Computed values

Fe2Ga3N5 (Cmc21) / r2SCAN / largest atom-resolved magnetic moment 3.36 μB / J_s 0.00 T
SnMgSr2O6 (#225) / r2SCAN / largest atom-resolved magnetic moment 0.33 μB / J_s 0.18 T / magnitude of the spin polarization at the Fermi level 100 % / lowest energy among non-FM spin configurations, referenced to FM 10 meV per magnetic atom
MoTl3F6 (#14) / r²SCAN+U (remark: the magnetic order is undecided) / largest atom-resolved magnetic moment 1.76 μB / J_s 0.18 T / lowest energy among non-FM spin configurations, referenced to FM 0.0 meV per magnetic atom
Pd3NiO4 (#53) / r²SCAN+U / largest atom-resolved magnetic moment 1.59 μB / J_s 0.00 T / lowest energy among non-FM spin configurations, referenced to FM -8 meV per magnetic atom